Simulation summary

crystal & symmetry & case & theory & remark & result \\
\hline
Sc4O3Se2S & C2, #5 & - & SevenNet-l3i5 (machine-learned potential) & - & compression modulus 97 GPa \\
TiMo2ReS8 & Pmm2, #25 & phosphorus substitutional on sulfur (P_S) (next to 2 Mo and 1 Ti), 1 out of 16 & GFN1-xTB (tight binding) & - & average DOS within approximately ±0.4 eV of the Fermi level 0.631 states/eV per atom \\
K2Pt4Se3S3 & Cm, #8 & neutral vacancy on the selenium sublattice (V_Se) (site 1 of 2), 24 atoms per supercell & DFT-r2SCAN & - & calculated widest gap in the density of states around EF 0.327 eV; calculated occupied-unoccupied gap 0.327 eV \\
Zn3SSeTe & Cm, #8 & - & Stillinger-Weber (force field) & - & Hill-averaged shear modulus GH 34.39 GPa; Hill-averaged Young's modulus 90.49 GPa \\
MnFeCo6Si8 & R3, #146 & - & revPBE & - & average DOS within approximately ±0.4 eV of the Fermi level 0.597 states/eV per atom; spin polarization ratio near the Fermi energy -27.31 %; maximum local spin moment 0.518 Bohr magnetons \\
LiAlO2 & P41212 & (001) surface, 6.3 Å film & PW91 & - & electron affinity (EA) 2.5 eV \\
VSnS2Se2 & C2/m, #12 & - & PBE+D3(BJ) & - & E_f -0.5 eV per atom \\
Cu2GaAlSe4 & I-4, #82 & neutral gallium on the aluminum site (Ga_Al), 32 atoms per supercell & DFT-PBEsol & - & mean radial shift ⟨Δr⟩ of the defect's first neighbours (negative if inward) 0.019 Å; largest displacement of a host atom 0.022 Å \\
FeB-type MnB & Pnma & (001) surface, 8.2 Å film & DFT-PBE & - & total magnetic moment per atom 0.8 Bohr magnetons per atom \\
ZnGa2S4 & - & slab model of the (101) surface, thickness: approx. 9 Å, indexing: ordered cell & DFT-PBEsol & doubtful & mean nearest-neighbour (NN) spacing 2.221 Å; height difference Δz between the highest and lowest atoms 8.380 Å \\
Sc3TiN4 & Pm-3m, #221 & neutral vacancy on the titanium sublattice (V_Ti), 32 atoms per supercell & DFT-PBEsol & doubtful: the average over energy may be far from the value at the Fermi level itself, and can even change the other way & average DOS within approximately ±0.4 eV of the Fermi level 0.033 states/eV per atom \\
SbNbTe4 & P2/m, #10 & molybdenum substitutional on niobium (Mo_Nb), 1 out of 4 & DFT-PBEsol & - & average DOS within approximately ±0.4 eV of the Fermi level 0.531 states/eV per atom \\